Relaxed structures from a DFT study of Ti substituting for Ni at the Σ3 (111)[1-10] symmetric tilt grain boundary in fluorite NiSi2

They can include metastable forms and reference structures, such as a clean host or a free molecule. Learned potentials proposed many of the starting structures, and made any amorphous part.

A periodic cell (Ni69Si140Ti), relaxed in r2SCAN with the first 14 atoms held:
210
Lattice="9.5214 -3.2983 0 7.6171 6.5966 0 0 0 32.7343" pbc="T T T"
Si 1.904 0 1.201
Si 5.713 0 1.201
Si 9.521 0 1.201
Si 3.809 3.298 1.201
Si 7.617 3.298 1.201
Si 11.426 3.298 1.201
Si 15.234 3.298 1.201
Si 1.904 0 31.534
Si 5.713 0 31.534
Si 9.521 0 31.534
Si 3.809 3.298 31.534
Si 7.617 3.298 31.534
Si 11.426 3.298 31.534
Si 15.234 3.298 31.534
Ni 3.805 -1.099 2.085
Ni 7.616 -1.097 2.083
Ni 11.425 -1.095 2.085
Ni 5.715 2.199 2.085
Ni 9.521 2.201 2.086
Ni 13.33 2.2 2.083
Ni 7.617 5.499 2.083
Si 9.522 -2.196 2.66
Si 3.808 1.102 2.655
Si 7.619 1.1 2.668
Si 11.426 1.104 2.667
Si 5.713 4.399 2.66
Si 9.52 4.399 2.666
Si 13.329 4.4 2.66
Si 3.801 -1.108 4.316
Si 7.616 -1.105 4.315
Si 11.426 -1.097 4.317
Si 5.719 2.19 4.317
Si 9.52 2.194 4.319
Si 13.33 2.195 4.314
Si 7.616 5.493 4.315
Ni 9.523 -2.2 5.114
Ni 3.809 1.095 5.106
Ni 7.625 1.089 5.131
Ni 11.427 1.105 5.131
Ni 5.714 4.39 5.113
Ni 9.512 4.39 5.13
Ni 13.327 4.394 5.113
Si 1.906 -0.002 5.839
Si 5.71 -0.004 5.839
Si 3.808 3.291 5.839
Si 15.234 3.294 5.827
Si 9.53 -0.007 5.854
Si 7.611 3.288 5.854
Si 11.423 3.303 5.854
Si 9.527 -2.207 7.42
Si 3.809 1.091 7.413
Si 7.629 1.079 7.436
Si 11.431 1.106 7.436
Si 5.711 4.384 7.419
Si 9.506 4.386 7.436
Si 13.327 4.394 7.419
Ni 1.908 -0.008 8.188
Ni 5.712 -0.007 8.187
Ni 9.55 -0.018 8.218
Ni 3.809 3.287 8.187
Ni 7.597 3.27 8.217
Ni 11.421 3.318 8.217
Ni 15.235 3.29 8.168
Si 7.621 -1.107 8.938
Si 13.33 2.191 8.937
Si 7.62 5.487 8.937
Si 3.812 -1.079 8.999
Si 11.453 -1.123 8.999
Si 5.689 2.177 8.998
Si 9.524 2.191 8.961
Si 1.916 -0.01 10.538
Si 5.71 -0.005 10.537
Si 3.809 3.278 10.537
Si 15.237 3.287 10.51
Si 9.559 -0.022 10.56
Si 7.594 3.262 10.559
Si 11.42 3.321 10.559
Ni 7.632 -1.112 11.231
Ni 13.326 2.198 11.23
Ni 7.612 5.475 11.23
Ni 3.812 -1.057 11.341
Ni 11.476 -1.139 11.34
Ni 5.667 2.16 11.339
Ni 9.523 2.186 11.264
Si 9.532 -2.221 12.033
Si 7.615 1.084 12.044
Si 11.433 1.087 12.044
Si 5.701 4.385 12.033
Si 9.521 4.391 12.043
Si 13.338 4.398 12.034
Si 3.811 1.088 12.393
Si 7.641 -1.129 13.628
Si 13.333 2.212 13.627
Si 7.595 5.472 13.628
Si 9.522 2.185 13.691
Si 3.808 -1.065 13.811
Si 11.472 -1.134 13.811
Si 5.674 2.159 13.809
Ni 9.5 -2.219 14.259
Ni 7.641 1.072 14.266
Ni 11.427 1.114 14.266
Ni 5.722 4.411 14.258
Ni 9.501 4.371 14.266
Ni 13.351 4.365 14.259
Si 9.521 -0.013 15.146
Si 7.62 3.289 15.147
Si 11.43 3.286 15.147
Si 5.942 -0.153 15.191
Si 1.676 -0.14 15.189
Si 13.339 0.257 15.188
Si 15.238 3.286 15.159
Ti 3.813 1.09 15.472
Si 1.894 -0.021 17.563
Si 5.73 -0.022 17.564
Si 9.526 -0.018 17.552
Si 3.812 3.3 17.563
Si 7.617 3.285 17.553
Si 11.431 3.287 17.553
Si 15.238 3.284 17.562
Ni 3.812 1.084 18.304
Ni 9.54 -2.219 18.433
Ni 7.611 1.082 18.428
Ni 11.435 1.077 18.427
Ni 5.704 4.371 18.434
Ni 9.527 4.392 18.427
Ni 13.33 4.398 18.434
Si 3.809 -1.116 19.029
Si 7.635 -1.121 19.029
Si 11.429 -1.113 19.029
Si 5.717 2.181 19.03
Si 9.524 2.183 18.999
Si 13.33 2.198 19.029
Si 7.607 5.472 19.029
Si 3.812 1.088 20.599
Si 9.528 -2.214 20.668
Si 7.62 1.085 20.663
Si 11.432 1.089 20.662
Si 5.712 4.385 20.668
Si 9.523 4.389 20.662
Si 13.336 4.391 20.668
Ni 3.812 -1.096 21.449
Ni 11.442 -1.118 21.449
Ni 7.626 -1.113 21.468
Ni 5.703 2.179 21.45
Ni 9.525 2.188 21.452
Ni 13.332 2.192 21.467
Ni 7.616 5.482 21.467
Si 1.906 -0.013 22.194
Si 5.719 -0.012 22.195
Si 9.535 -0.012 22.185
Si 3.812 3.29 22.194
Si 7.616 3.28 22.185
Si 11.426 3.296 22.185
Si 15.238 3.287 22.201
Si 3.812 -1.101 23.765
Si 7.621 -1.108 23.776
Si 11.434 -1.111 23.765
Si 5.709 2.187 23.766
Si 9.524 2.191 23.766
Si 13.332 2.191 23.776
Si 7.619 5.488 23.776
Ni 1.905 -0.01 24.543
Ni 5.715 -0.009 24.544
Ni 9.529 -0.01 24.531
Ni 3.809 3.291 24.544
Ni 7.614 3.285 24.531
Ni 11.425 3.296 24.531
Ni 15.235 3.29 24.547
Si 9.523 -2.206 25.31
Si 3.808 1.091 25.311
Si 7.621 1.088 25.306
Si 11.426 1.095 25.306
Si 5.713 4.388 25.31
Si 9.518 4.387 25.306
Si 13.329 4.39 25.31
Si 1.902 -0.005 26.894
Si 5.711 -0.006 26.895
Si 9.522 -0.006 26.889
Si 3.807 3.293 26.895
Si 7.614 3.29 26.889
Si 11.423 3.295 26.889
Si 15.232 3.292 26.897
Ni 9.52 -2.202 27.616
Ni 3.807 1.094 27.617
Ni 7.618 1.093 27.611
Ni 11.424 1.097 27.612
Ni 5.713 4.391 27.616
Ni 9.518 4.391 27.611
Ni 13.326 4.392 27.617
Si 3.805 -1.106 28.418
Si 7.614 -1.105 28.419
Si 11.424 -1.102 28.418
Si 5.713 2.192 28.418
Si 9.519 2.193 28.419
Si 13.329 2.192 28.418
Si 7.616 5.493 28.418
Si 9.521 -2.197 30.073
Si 3.808 1.101 30.076
Si 7.618 1.101 30.071
Si 11.425 1.102 30.072
Si 5.713 4.399 30.073
Si 9.521 4.399 30.071
Si 13.329 4.399 30.074
Ni 3.808 -1.098 30.648
Ni 7.616 -1.098 30.65
Ni 11.425 -1.097 30.649
Ni 5.713 2.2 30.648
Ni 9.521 2.2 30.65
Ni 13.33 2.2 30.649
Ni 7.617 5.499 30.649

A periodic cell (Ni69Si140Ti), relaxed in r2SCAN with the first 14 atoms held:
210
Lattice="9.5214 -3.2983 0 7.6171 6.5966 0 0 0 32.7343" pbc="T T T"
Si 1.904 0 1.201
Si 5.713 0 1.201
Si 9.521 0 1.201
Si 3.809 3.298 1.201
Si 7.617 3.298 1.201
Si 11.426 3.298 1.201
Si 15.234 3.298 1.201
Si 1.904 0 31.534
Si 5.713 0 31.534
Si 9.521 0 31.534
Si 3.809 3.298 31.534
Si 7.617 3.298 31.534
Si 11.426 3.298 31.534
Si 15.234 3.298 31.534
Ni 3.807 -1.099 2.084
Ni 7.617 -1.098 2.083
Ni 11.425 -1.096 2.084
Ni 5.713 2.199 2.08
Ni 9.521 2.2 2.082
Ni 13.33 2.2 2.083
Ni 7.617 5.499 2.081
Si 9.522 -2.197 2.66
Si 3.809 1.101 2.657
Si 7.618 1.102 2.662
Si 11.425 1.103 2.664
Si 5.714 4.399 2.659
Si 9.52 4.398 2.663
Si 13.33 4.399 2.659
Si 3.804 -1.109 4.314
Si 7.617 -1.103 4.314
Si 11.426 -1.101 4.314
Si 5.714 2.193 4.311
Si 9.523 2.192 4.313
Si 13.332 2.194 4.313
Si 7.619 5.493 4.312
Ni 9.523 -2.202 5.116
Ni 3.81 1.093 5.109
Ni 7.619 1.097 5.12
Ni 11.429 1.101 5.124
Ni 5.718 4.392 5.114
Ni 9.516 4.386 5.124
Ni 13.329 4.393 5.115
Si 1.906 -0.008 5.833
Si 5.714 -0.005 5.838
Si 9.523 -0.003 5.837
Si 3.813 3.291 5.832
Si 11.426 3.299 5.849
Si 15.234 3.292 5.835
Si 7.614 3.291 5.853
Si 9.524 -2.209 7.418
Si 3.813 1.087 7.413
Si 7.621 1.09 7.424
Si 11.431 1.102 7.426
Si 5.716 4.387 7.419
Si 9.513 4.382 7.429
Si 13.332 4.391 7.42
Ni 1.909 -0.017 8.179
Ni 5.72 -0.008 8.189
Ni 9.53 -0.008 8.187
Ni 3.816 3.288 8.177
Ni 7.606 3.281 8.223
Ni 11.427 3.308 8.21
Ni 15.235 3.286 8.186
Si 7.626 -1.11 8.947
Si 11.438 -1.116 8.934
Si 3.816 -1.089 8.98
Si 5.7 2.181 8.983
Si 9.527 2.189 8.959
Si 13.331 2.186 8.95
Si 7.622 5.491 8.957
Si 1.908 -0.014 10.522
Si 5.732 -0.018 10.53
Si 9.534 -0.01 10.526
Si 3.815 3.283 10.52
Si 15.234 3.276 10.528
Si 7.606 3.275 10.565
Si 11.425 3.313 10.552
Ni 11.44 -1.119 11.227
Ni 3.818 -1.065 11.314
Ni 7.643 -1.125 11.252
Ni 5.683 2.163 11.318
Ni 9.53 2.186 11.269
Ni 13.319 2.187 11.257
Ni 7.615 5.484 11.268
Si 7.625 1.079 12.043
Si 5.709 4.386 12.047
Si 9.531 4.389 12.046
Si 13.343 4.384 12.034
Si 9.543 -2.209 12.056
Si 11.428 1.07 12.055
Si 3.806 1.093 12.244
Si 11.56 -1.193 13.606
Si 7.657 -1.13 13.673
Si 9.555 2.181 13.685
Si 13.332 2.183 13.684
Si 7.635 5.468 13.695
Si 3.855 -1.015 13.76
Si 5.643 2.12 13.766
Ni 9.608 -2.2 14.309
Ni 11.445 0.997 14.306
Ni 7.624 1.091 14.275
Ni 5.724 4.375 14.281
Ni 9.575 4.383 14.28
Ni 13.363 4.378 14.264
Si 1.928 -0.087 15.125
Si 5.747 -0.035 15.134
Si 9.449 0.026 15.129
Si 3.882 3.323 15.127
Si 7.651 3.294 15.149
Si 11.467 3.254 15.15
Si 15.262 3.283 15.158
Ti 11.394 -1.091 16.357
Si 5.69 -0.005 17.54
Si 11.442 3.272 17.549
Si 1.915 -0.083 17.572
Si 9.445 0.03 17.581
Si 3.874 3.323 17.574
Si 7.623 3.291 17.55
Si 15.244 3.301 17.557
Ni 9.572 -2.187 18.399
Ni 11.426 1.033 18.402
Ni 3.765 1.117 18.397
Ni 7.602 1.086 18.422
Ni 5.712 4.392 18.421
Ni 9.536 4.386 18.419
Ni 13.332 4.392 18.434
Si 3.822 -1.103 19.027
Si 7.619 -1.121 19.029
Si 5.709 2.183 19.024
Si 9.526 2.19 19.017
Si 13.32 2.196 19.029
Si 7.615 5.487 19.02
Si 11.428 -1.112 19.189
Si 9.532 -2.206 20.656
Si 3.8 1.096 20.656
Si 7.616 1.083 20.662
Si 11.426 1.079 20.657
Si 5.706 4.388 20.661
Si 9.527 4.393 20.659
Si 13.331 4.389 20.671
Ni 9.526 2.188 21.445
Ni 7.615 5.49 21.447
Ni 3.812 -1.095 21.458
Ni 7.63 -1.119 21.459
Ni 11.426 -1.111 21.528
Ni 5.707 2.184 21.451
Ni 13.318 2.185 21.458
Si 1.902 -0.017 22.211
Si 5.725 -0.013 22.194
Si 9.519 -0.004 22.21
Si 3.815 3.29 22.212
Si 7.617 3.287 22.179
Si 11.423 3.299 22.192
Si 15.229 3.281 22.196
Si 3.808 -1.103 23.775
Si 7.621 -1.109 23.775
Si 11.426 -1.108 23.813
Si 5.711 2.189 23.77
Si 9.523 2.191 23.766
Si 13.327 2.189 23.775
Si 7.616 5.491 23.767
Ni 5.716 -0.01 24.538
Ni 7.616 3.29 24.525
Ni 11.423 3.293 24.537
Ni 15.231 3.287 24.54
Ni 1.9 -0.015 24.554
Ni 9.516 -0.002 24.552
Ni 3.814 3.292 24.554
Si 9.517 -2.206 25.313
Si 3.809 1.088 25.313
Si 7.613 1.095 25.312
Si 11.425 1.095 25.313
Si 5.716 4.39 25.313
Si 9.517 4.386 25.312
Si 13.328 4.389 25.31
Si 1.9 -0.008 26.902
Si 5.711 -0.006 26.894
Si 9.517 -0.002 26.901
Si 3.809 3.294 26.902
Si 7.614 3.293 26.888
Si 11.422 3.294 26.894
Si 15.23 3.292 26.895
Ni 9.517 -2.202 27.616
Ni 3.806 1.092 27.616
Ni 7.612 1.098 27.617
Ni 11.425 1.096 27.617
Ni 5.715 4.393 27.618
Ni 9.517 4.389 27.617
Ni 13.327 4.392 27.616
Si 3.805 -1.107 28.42
Si 7.613 -1.103 28.42
Si 11.423 -1.104 28.419
Si 5.708 2.194 28.422
Si 9.518 2.192 28.422
Si 13.329 2.193 28.42
Si 7.616 5.494 28.422
Si 9.52 -2.198 30.075
Si 3.808 1.101 30.074
Si 7.616 1.101 30.075
Si 11.424 1.101 30.075
Si 5.712 4.399 30.076
Si 9.52 4.399 30.076
Si 13.329 4.399 30.074
Ni 3.808 -1.098 30.65
Ni 11.425 -1.098 30.65
Ni 13.329 2.2 30.65
Ni 7.616 -1.098 30.65
Ni 5.712 2.2 30.652
Ni 9.52 2.2 30.653
Ni 7.617 5.498 30.652

A periodic cell (Ni69Si140Ti), relaxed in r2SCAN with the first 14 atoms held:
210
Lattice="9.5214 -3.2983 0 7.6171 6.5966 0 0 0 32.7343" pbc="T T T"
Si 1.904 0 1.201
Si 5.713 0 1.201
Si 9.521 0 1.201
Si 3.809 3.298 1.201
Si 7.617 3.298 1.201
Si 11.426 3.298 1.201
Si 15.234 3.298 1.201
Si 1.904 0 31.534
Si 5.713 0 31.534
Si 9.521 0 31.534
Si 3.809 3.298 31.534
Si 7.617 3.298 31.534
Si 11.426 3.298 31.534
Si 15.234 3.298 31.534
Ni 3.808 -1.098 2.078
Ni 7.615 -1.096 2.076
Ni 11.425 -1.097 2.076
Ni 5.714 2.202 2.075
Ni 9.521 2.198 2.074
Ni 13.33 2.201 2.083
Ni 7.617 5.499 2.077
Si 9.52 -2.195 2.649
Si 3.81 1.103 2.649
Si 9.521 4.398 2.649
Si 7.617 1.103 2.655
Si 11.425 1.102 2.655
Si 5.714 4.4 2.657
Si 13.331 4.4 2.657
Si 3.815 -1.102 4.306
Si 7.617 -1.096 4.304
Si 11.43 -1.099 4.303
Si 5.721 2.204 4.303
Si 9.53 2.194 4.302
Si 13.336 2.199 4.311
Si 7.622 5.497 4.304
Ni 9.519 -2.194 5.099
Ni 3.821 1.104 5.096
Ni 7.624 1.104 5.106
Ni 11.433 1.097 5.113
Ni 5.723 4.401 5.114
Ni 9.527 4.389 5.099
Ni 13.336 4.399 5.116
Si 1.909 0 5.789
Si 5.721 0.004 5.827
Si 9.524 0.002 5.828
Si 3.819 3.299 5.829
Si 7.625 3.299 5.836
Si 11.431 3.296 5.83
Si 15.24 3.3 5.835
Si 9.522 -2.196 7.4
Si 3.824 1.103 7.397
Si 7.627 1.103 7.411
Si 11.436 1.097 7.416
Si 5.724 4.397 7.417
Si 9.531 4.386 7.402
Si 13.341 4.395 7.418
Ni 1.913 -0.003 8.106
Ni 5.726 0.004 8.175
Ni 9.525 -0.001 8.18
Ni 3.823 3.298 8.179
Ni 7.627 3.297 8.197
Ni 11.437 3.293 8.182
Ni 15.243 3.295 8.191
Si 3.817 -1.097 8.931
Si 7.622 -1.101 8.946
Si 11.439 -1.106 8.929
Si 9.537 2.194 8.949
Si 7.634 5.503 8.948
Si 5.722 2.198 8.952
Si 13.339 2.195 8.955
Si 1.926 0.004 10.393
Si 5.711 0.01 10.524
Si 9.539 -0.015 10.529
Si 3.826 3.297 10.533
Si 7.647 3.307 10.544
Si 11.446 3.29 10.536
Si 15.241 3.295 10.542
Ni 3.82 -1.101 11.208
Ni 7.603 -1.093 11.249
Ni 11.45 -1.102 11.202
Ni 5.754 2.217 11.259
Ni 9.547 2.167 11.255
Ni 13.34 2.2 11.266
Ni 7.637 5.509 11.251
Si 5.727 4.408 12.048
Si 9.448 -2.135 12.052
Si 7.632 1.095 12.052
Si 11.444 1.063 12.064
Si 3.943 1.168 12.127
Si 9.545 4.29 12.053
Si 13.31 4.404 12.06
Ti 1.968 0.031 12.934
Si 7.598 -1.124 13.706
Si 9.473 2.174 13.713
Si 13.294 2.173 13.702
Si 5.572 2.082 13.818
Si 7.482 5.402 13.759
Si 3.865 -1.115 13.962
Si 11.451 -1.069 13.997
Ni 9.443 -2.246 14.349
Ni 7.579 1.076 14.286
Ni 11.375 1.115 14.306
Ni 5.642 4.318 14.294
Ni 9.456 4.342 14.342
Ni 13.34 4.345 14.304
Si 5.765 -0.047 15.2
Si 9.444 -0.018 15.205
Si 13.307 0.044 15.213
Si 7.58 3.248 15.205
Si 11.385 3.252 15.209
Si 15.185 3.251 15.219
Si 1.588 -0.193 15.417
Si 5.694 -0.019 17.587
Si 9.485 -0.019 17.599
Si 3.789 3.271 17.594
Si 7.592 3.267 17.6
Si 11.405 3.268 17.598
Si 15.208 3.268 17.606
Si 1.881 -0.027 17.695
Ni 3.784 1.072 18.448
Ni 9.493 -2.222 18.484
Ni 7.586 1.072 18.478
Ni 11.406 1.067 18.458
Ni 5.687 4.366 18.468
Ni 9.501 4.363 18.484
Ni 13.305 4.379 18.459
Si 5.689 2.172 19.049
Si 9.498 2.163 19.049
Si 13.306 2.176 19.042
Si 3.794 -1.133 19.059
Si 7.59 -1.123 19.058
Si 11.4 -1.116 19.059
Si 7.586 5.463 19.062
Si 9.499 -2.218 20.711
Si 3.79 1.079 20.689
Si 7.597 1.077 20.706
Si 11.408 1.079 20.693
Si 5.692 4.376 20.7
Si 9.504 4.373 20.711
Si 13.313 4.381 20.695
Ni 3.791 -1.116 21.492
Ni 7.597 -1.121 21.502
Ni 11.411 -1.121 21.491
Ni 5.69 2.178 21.491
Ni 9.506 2.174 21.495
Ni 13.311 2.183 21.486
Ni 7.599 5.476 21.495
Si 1.888 -0.019 22.22
Si 5.695 -0.018 22.222
Si 9.507 -0.022 22.221
Si 3.79 3.282 22.218
Si 7.599 3.275 22.217
Si 11.409 3.281 22.218
Si 15.217 3.277 22.223
Si 3.796 -1.112 23.801
Si 7.603 -1.115 23.805
Si 11.414 -1.114 23.8
Si 5.697 2.184 23.8
Si 9.509 2.183 23.801
Si 13.316 2.186 23.796
Si 7.603 5.482 23.802
Ni 1.89 -0.015 24.564
Ni 5.698 -0.013 24.567
Ni 9.509 -0.016 24.565
Ni 13.315 -0.011 24.563
Ni 7.602 3.282 24.561
Ni 11.412 3.285 24.562
Ni 15.219 3.282 24.566
Si 9.507 -2.214 25.331
Si 3.793 1.087 25.33
Si 7.603 1.085 25.33
Si 11.411 1.087 25.331
Si 5.698 4.383 25.331
Si 9.506 4.383 25.329
Si 13.315 4.384 25.331
Si 1.892 -0.01 26.912
Si 5.701 -0.009 26.915
Si 9.51 -0.01 26.913
Si 3.797 3.289 26.912
Si 7.605 3.288 26.912
Si 11.414 3.289 26.912
Si 15.222 3.288 26.914
Ni 9.51 -2.208 27.634
Ni 3.797 1.091 27.633
Ni 7.607 1.09 27.633
Ni 11.415 1.091 27.634
Ni 5.703 4.388 27.634
Ni 9.51 4.389 27.632
Ni 13.318 4.389 27.635
Si 3.798 -1.108 28.431
Si 7.607 -1.108 28.431
Si 11.415 -1.108 28.432
Si 5.703 2.189 28.432
Si 9.511 2.19 28.432
Si 13.32 2.19 28.431
Si 7.607 5.488 28.432
Si 9.52 -2.198 30.085
Si 3.807 1.101 30.084
Si 7.616 1.101 30.084
Si 11.424 1.101 30.084
Si 5.712 4.399 30.085
Si 9.52 4.399 30.083
Si 13.328 4.399 30.085
Ni 3.807 -1.098 30.659
Ni 7.616 -1.098 30.659
Ni 11.425 -1.098 30.66
Ni 5.712 2.199 30.659
Ni 9.52 2.2 30.659
Ni 13.329 2.2 30.659
Ni 7.616 5.498 30.66

A slab (Ni69Si140Ti), relaxed in r2SCAN with the first 14 atoms held:
210
Lattice="9.5214 -3.2983 0 7.6171 6.5966 0 0 0 43.03" pbc="T T F"
Si 1.901 0.006 20.323
Si 5.709 0.006 20.323
Si 9.518 0.006 20.323
Si 13.326 0.006 20.323
Si 7.613 3.304 20.323
Si 11.422 3.304 20.323
Si 15.231 3.304 20.323
Si 1.901 0.006 22.709
Si 5.709 0.006 22.709
Si 9.518 0.006 22.709
Si 13.326 0.006 22.709
Si 7.613 3.304 22.709
Si 11.422 3.304 22.709
Si 15.231 3.304 22.709
Si 1.92 0.017 6.49
Si 5.729 0.017 6.49
Si 9.537 0.017 6.49
Si 13.346 0.017 6.49
Si 7.633 3.315 6.49
Si 11.442 3.315 6.49
Si 15.25 3.315 6.49
Ni 9.536 -2.181 7.197
Ni 3.823 1.117 7.197
Ni 7.632 1.117 7.197
Ni 11.44 1.117 7.197
Ni 5.728 4.415 7.197
Ni 9.536 4.415 7.197
Ni 13.345 4.415 7.197
Si 3.824 -1.081 7.888
Si 7.632 -1.081 7.888
Si 11.441 -1.081 7.889
Si 5.728 2.217 7.888
Si 9.536 2.217 7.889
Si 13.345 2.217 7.888
Si 7.632 5.515 7.888
Si 9.534 -2.185 9.477
Si 3.821 1.113 9.477
Si 7.63 1.113 9.477
Si 11.438 1.113 9.477
Si 5.725 4.411 9.477
Si 9.534 4.411 9.477
Si 13.342 4.411 9.477
Ni 3.821 -1.086 10.259
Ni 7.629 -1.086 10.259
Ni 11.438 -1.086 10.259
Ni 5.725 2.212 10.259
Ni 9.534 2.212 10.259
Ni 13.342 2.212 10.259
Ni 7.629 5.511 10.259
Si 1.915 0.013 11.03
Si 5.724 0.013 11.03
Si 9.532 0.013 11.03
Si 13.341 0.013 11.03
Si 7.628 3.311 11.03
Si 11.437 3.311 11.03
Si 15.245 3.311 11.03
Si 3.814 -1.089 12.582
Si 7.623 -1.089 12.582
Si 11.431 -1.089 12.582
Si 5.718 2.21 12.582
Si 9.527 2.21 12.582
Si 13.335 2.21 12.582
Si 7.622 5.508 12.582
Ni 1.909 0.012 13.361
Ni 5.718 0.012 13.361
Ni 9.527 0.012 13.361
Ni 13.335 0.012 13.361
Ni 7.622 3.31 13.361
Ni 11.431 3.31 13.361
Ni 15.239 3.31 13.361
Si 9.526 -2.187 14.131
Si 3.813 1.111 14.131
Si 7.622 1.111 14.131
Si 11.43 1.111 14.131
Si 5.717 4.409 14.131
Si 9.526 4.409 14.131
Si 13.334 4.409 14.131
Si 1.903 0.008 15.706
Si 5.712 0.008 15.706
Si 9.52 0.008 15.706
Si 13.329 0.008 15.706
Si 7.616 3.307 15.706
Si 11.424 3.306 15.706
Si 15.233 3.306 15.706
Ni 9.519 -2.191 16.434
Ni 3.807 1.108 16.434
Ni 7.615 1.107 16.434
Ni 11.424 1.108 16.434
Ni 5.711 4.406 16.434
Ni 9.519 4.406 16.434
Ni 13.328 4.406 16.434
Si 3.807 -1.09 17.224
Si 7.615 -1.091 17.224
Si 11.424 -1.091 17.224
Si 5.711 2.208 17.224
Si 9.52 2.208 17.224
Si 13.328 2.208 17.224
Si 7.615 5.506 17.224
Si 9.518 -2.195 18.884
Si 3.805 1.103 18.884
Si 7.614 1.103 18.884
Si 11.422 1.103 18.884
Si 5.71 4.401 18.884
Si 9.518 4.401 18.884
Si 13.327 4.401 18.884
Ni 3.806 -1.096 19.449
Ni 7.614 -1.096 19.45
Ni 11.423 -1.095 19.45
Ni 5.71 2.203 19.45
Ni 9.518 2.203 19.45
Ni 13.327 2.203 19.45
Ni 7.614 5.501 19.45
Ni 3.806 -1.096 23.584
Ni 7.615 -1.095 23.584
Ni 11.423 -1.094 23.584
Ni 5.711 2.203 23.585
Ni 9.519 2.203 23.588
Ni 13.327 2.203 23.585
Ni 7.615 5.501 23.585
Si 9.519 -2.195 24.15
Si 3.806 1.103 24.148
Si 5.71 4.401 24.149
Si 13.328 4.402 24.149
Si 7.615 1.103 24.152
Si 11.423 1.103 24.151
Si 9.519 4.402 24.151
Si 3.805 -1.09 25.81
Si 7.617 -1.088 25.811
Si 11.423 -1.087 25.81
Si 5.713 2.209 25.81
Si 9.519 2.209 25.814
Si 13.327 2.211 25.811
Si 7.614 5.506 25.811
Ni 9.52 -2.191 26.601
Ni 3.806 1.11 26.594
Ni 7.617 1.107 26.606
Ni 11.425 1.111 26.606
Ni 5.709 4.408 26.601
Ni 9.517 4.408 26.605
Ni 13.329 4.409 26.6
Si 1.905 0.011 27.327
Si 5.709 0.012 27.326
Si 9.522 0.008 27.328
Si 13.328 0.007 27.327
Si 7.613 3.307 27.328
Si 11.425 3.311 27.328
Si 15.232 3.308 27.324
Si 9.526 -2.188 28.904
Si 3.809 1.112 28.899
Si 7.62 1.107 28.909
Si 11.431 1.116 28.91
Si 5.711 4.409 28.904
Si 9.518 4.412 28.908
Si 13.332 4.415 28.903
Ni 1.911 0.014 29.672
Ni 5.711 0.016 29.671
Ni 9.534 0.008 29.673
Ni 13.332 0.008 29.673
Ni 7.611 3.305 29.672
Ni 11.427 3.323 29.672
Ni 15.236 3.311 29.666
Si 7.617 -1.083 30.438
Si 9.524 2.21 30.441
Si 13.329 2.206 30.44
Si 7.625 5.508 30.439
Si 3.812 -1.076 30.469
Si 11.437 -1.094 30.469
Si 5.706 2.206 30.47
Si 1.93 0.02 32.016
Si 5.699 0.026 32.016
Si 9.535 0.006 32.007
Si 3.809 3.286 32.017
Si 7.611 3.305 32.005
Si 11.429 3.321 32.005
Si 15.238 3.31 31.997
Ni 7.617 -1.08 32.741
Ni 9.525 2.211 32.743
Ni 13.328 2.202 32.741
Ni 7.631 5.508 32.74
Ni 3.817 -1.073 32.795
Ni 11.441 -1.098 32.797
Ni 5.704 2.205 32.797
Si 9.519 -2.187 33.541
Si 5.721 4.413 33.541
Si 13.336 4.402 33.541
Si 7.619 1.116 33.551
Si 11.424 1.106 33.551
Si 9.533 4.408 33.551
Si 3.814 1.111 33.789
Si 7.606 -1.073 35.098
Si 9.526 2.214 35.109
Si 13.333 2.19 35.098
Si 7.641 5.52 35.098
Si 3.833 -1.07 35.179
Si 11.437 -1.113 35.184
Si 5.693 2.22 35.183
Ni 9.457 -2.179 35.81
Ni 7.644 1.114 35.819
Ni 11.416 1.13 35.816
Ni 13.364 4.347 35.809
Ni 9.516 4.392 35.818
Ni 5.758 4.465 35.809
Si 9.518 0.01 36.541
Ti 3.814 1.107 36.472
Si 7.625 3.316 36.543
Si 11.435 3.303 36.542
Si 15.239 3.309 36.522
Si 1.677 -0.073 36.71
Si 5.909 -0.146 36.71
Si 13.373 0.25 36.704
